DFT results

According to PBE+D3(BJ), S3 Se1 V1 W1 (P3m1, #156) has a lattice constant a of 3.177 Å and a lattice constant c of 12.11 Å.
According to PET-MAD-S 1.6+D3(BJ) (machine-learned potential), the (100) rutile germanium dioxide surface (P4$_{2}$/mnm, tetragonal) (4.4 Å thick layer) has a surface energy of 1.30 J/m².